Calculations on a silicon-on-indium substitution in Mg4In3 in P63/m, #176 (Si doping level: 5.56%) with LDA yield a density of states within about 0.4 eV of the Fermi level of 0.417 states/eV per atom.